Q: What does PBE0@PBE give for NbLiS<sub>3</sub> in R3c, rhombohedral?
A: The calculated energy band gap is 2.43 eV.

Q: What does PBE+D3(BJ) give for TaNbW2Se8 in P-6m2?
A: The heat of formation is -0.68 eV/atom.

Q: What does PBEsol give for PdCo in R-3m, rhombohedral (under uniaxial strain of -1.5% in the [0001] direction)?
A: The magnetic moment is 1.08 μB per atom.
In the lab, unstrained PdCo (Fm-3m) shows a saturation moment per atom of 1.16 μB (extrapolated to 0 K and infinite field, magnetic induction).

Q: What does optB88-vdW give for MoTi<sub>3</sub>Si<sub>8</sub> in P2/m, monoclinic?
A: The density of states N(E) averaged over approximately E<sub>F</sub> ± 0.4 eV is 0.578 states/eV per atom.